When the reaction O-H* + SiMe3(NMe2) → O-SiMe3* + HNMe2 (SiMe3(NMe2) = (dimethylamino)trimethylsilane) on non-crystalline SiO$_2$ with 4.1 surface OH groups per square nanometer (cell footprint 1.45 nm², gas pressure set to 10 Pa) is calculated with transition-state theory on ωB97M-V//r2SCAN+rVV10 (remark: r2SCAN+rVV10 missed its lab check on sticking probabilities; one patch of a glass that a learned potential made; the saddle may be that of another motion; the slab has a lower form), the Arrhenius activation energy of the surface reaction starting from the adsorbed state at 250 °C is 0.61 eV, the common logarithm of the forward reaction rate coefficient (per second, from the adsorbed state) at 250 °C is 5.5, the log10(k_−1/s⁻¹) for the reverse step at 250 °C is 0.4 and the lg of the reactive collision probability at the surface at 250 °C is -3.6. We ran DFT (PBEsol) on the A-type step on the (111) surface of CoSi$_2$ (fluorite structure, unreconstructed, terrace ending in a whole Si-Co-Si layer, one layer high, from the vicinal (113) surface with terraces 5.4 Å wide, second lowest-energy edge termination in PBEsol at midway chemical potentials, whose least coordinated atom is Si with 5 neighbours, stoichiometric, for the Si atom with 8 neighbours within 2.76 Å) and found that its displacement u$_⊥$ from the bulk lattice site (normal to the vicinal plane, positive outwards) is 0.05 Å and its average bond length change relative to bulk is 0.5 %. We ran DFT (r2SCAN) on an O atom (bonded to 1 In and 2 Ga; 2.73 Å from the defect) at an O vacancy (charge +2; the missing O was bonded to 2 In and 1 Zn; nearest metals In at 2.2 Å, Zn at 2.5 Å, Ga at 2.9 Å, In at 3.4 Å and Zn at 3.5 Å) in a-InGaZnO$_4$ obtained at a quenching rate of 3 K ps⁻¹ (remark: not checked against measurements; a learned potential made the glass; without the cell's charged background, about 0.2 eV higher per unit of positive charge; with the core hole its sign may differ) and found that its initial-state ΔBE(O 1s) vs. the O mean in the defect-free film is 0.40 eV and its initial-state O 1s core-level binding energy shift relative to the same atom in the defect-free structure is 0.48 eV. We ran hybrid DFT (HSE06) on a P-site vacancy in cubic GaP (charge 0, spin 1/2, about Cs symmetry, nucleus: Ga with 3 P at 2.38 to 2.48 Å, 3.64 Å from the atom with the most spin) (remark: this charge is never the stable one; the isotropic part lacks core polarization) and found that its principal value of A(⁶⁹Ga) closest to zero is 756 MHz, its gallium-69 hyperfine parameter along the principal axis of second-strongest coupling is 761 MHz and its gallium-69 hyperfine parameter along the principal axis of strongest coupling is 832 MHz. We ran PBEsol ΔSCF on r2SCAN+rVV10 geometries on a C atom (bonded to O and 2 C) of intact adsorbed acetylacetone (enol) on Ir(111)-(2×2) with 0.25 ML of O in fcc sites (coverage = 0.98/nm2) (remark: not checked against measurements; a bond of the surface opens) and found that its core-level C 1s binding-energy shift (relative to C bonded to O and 2 C in gaseous Hacac, 1.25, 1.43 and 1.50 Å from its heavy neighbours, after adding the adsorbate-free surface's work function) is -1.39 eV. We ran r2SCAN ΔSCF on r2SCAN+rVV10 geometries on a Hf atom (in C12H33HfN4; bonded to 4 N, and to 2 O of the surface) of reacted Hf(NEtMe)4 (turned into C12H33HfN4 (with H from the slab, on O and Zr)) on hydroxylated monoclinic ZrO2(-111), with 4.5 bridging OH per nm² (coverage 0.75 per nm²) (remark: its lab check passed, but had no case like this; its calibration, in a metal, may not carry over; other products may be lower; less sure for a transition metal in a compound) and found that its Hf 4f7/2 core-electron binding energy (CEBE) from the adsorbate-free substrate's vacuum level on a scale anchored to one measured line is 20.69 eV. When the reaction N2H4* → 2 NH2* on Ru(0001) precovered with 1.3 PhEt per nm² (1.59 nm² cell, PhEt: ethylbenzene) is calculated with rev-vdW-DF2 (remark: this method missed its lab check on clean surfaces' barriers), the E$_a$ from the adsorbed reactant is 0.30 eV and the reverse barrier height, E$_b$,rev, from products at infinite separation on the surface is 2.00 eV. When CH$_3$CH(CH$_3$)NC(CH$_3$)NC(CH$_3$)CH$_3$ adsorbed on the Cu(111) surface is calculated with detailed balance with unit sticking on r2SCAN+rVV10//rev-vdW-DF2 (remark: the same calculation in rev-vdW-DF2 missed its lab check on binding energies), the log10(k$_d$/s⁻¹) for desorption at 200 °C is 3.9, the log10(k$_d$/s⁻¹) for desorption at 300 °C is 6.7 and the log10(k$_d$/s⁻¹) for desorption at 400 °C is 8.6. We ran DD-RSH-CAM on vanadium (V, which isn't a vacancy) on W's site in 2H-WS2 (space group P63/mmc) (remark: less sure for a partly filled d or f shell; this method missed its lab check) and found that its (0/-1) defect level above the top of the valence band is 0.29 eV and its (0/-1) defect level below the bottom of the conduction band is 1.33 eV. When MeCHO adsorbed on bare monoclinic WO3(001) (coverage 0.92 per nm², intact) is calculated with ωB97M-V//r2SCAN+rVV10, the E$_{ad}$ (negative values indicate attraction to the surface) is -1.27 eV. We ran r2SCAN+rVV10 on anion-doped polar o-Hf$_{0.5}$Zr$_{0.5}$O$_2$ with 3.12% of the anion sites occupied by N and 1.56% of the O sites vacant as charge compensation ((001) film, +2% biaxial strain, one Hf$_{16}$Zr$_{16}$O$_{61}$N$_2$ SQS) and found that its ECN of Hf is 6.6, its mean bond length around Hf is 2.146 Å, its ECN of Zr is 6.5, its mean bond length around Zr is 2.156 Å, its ECN of O is 3.4 and its mean bond length around O is 2.151 Å. When wurtzite ZnO with Cd on 25% of the cation sites ((0001) film at +3% biaxial strain, one quasi-random Zn36Cd12O48 cell) is calculated with DFT (PBEsol) (remark: not checked against measurements), the cell length a is 3.420 Å and the lattice parameter c is 5.126 Å. We ran scalar-relativistic r2SCAN on an isolated pair of neutral Li and Mo atoms (lowest electronic state found) and found that its highest occupied molecular orbital energy at a separation of 0.1 Å is -4.40 eV, its highest occupied molecular orbital energy at a separation of 0.125 Å is -4.42 eV, its highest occupied molecular orbital energy at a separation of 0.15 Å is -4.44 eV, its highest occupied molecular orbital energy at a separation of 0.2 Å is -4.51 eV, its highest occupied molecular orbital energy at a separation of 0.25 Å is -4.54 eV and its highest occupied molecular orbital energy at a separation of 0.3 Å is -4.53 eV. We ran HSE06-D3(BJ)//r2SCAN+rVV10 with a ωB97M-V cluster correction on the etch step (*Si)2(*SiH)Si(NH2) + H2O(g) + H2O(g) → (*Si)2(*SiH)Si(OH) + H2O(g) + NH3(g) (H2O replacing NH2, with a second H2O as the proton's relay) on Si(100)-(2×1), with one NH2 and one H on each dimer, and every NH2 on the same side of the row (1.18 nm² cell) (remark: r2SCAN+rVV10 missed its lab check on barriers) and found that its forward barrier from the adsorbed state is 1.10 eV, its transition-state energy relative to the separated reactants is 0.02 eV and its reverse barrier height measured from the adsorbed product state is 1.07 eV. When the N–H complex (N$_{\mathrm{C}}$–H$_{\mathrm{i}}$) in diamond (C) (charge +1, spin 1/2, about C3v symmetry, nucleus: N with 1 H at 1.07 Å and 3 C at 1.49 Å, part of the defect, 2.27 Å from the atom with the most spin) is calculated with hybrid DFT (HSE06), the ¹⁴N HFC principal value A$_{ii}$ (lowest in magnitude) is 41.7 MHz, the principal component of A(¹⁴N) with the second-largest magnitude is 41.7 MHz, the largest-magnitude principal component of the nitrogen-14 hyperfine interaction is 89.5 MHz and the core contribution to A$_{iso}$(¹⁴N) is -16.0 MHz. We ran HSE06 on r2SCAN+rVV10 geometries on a free-standing (011) film of 7 cation layers cut from polar orthorhombic (Pca21) HfO2 (polar axis c, bare) (remark: not checked against measurements; it may have no barrier to the lower form; only metastable) and found that its vacuum level difference between the polar faces (positive minus negative) is -2.20 eV.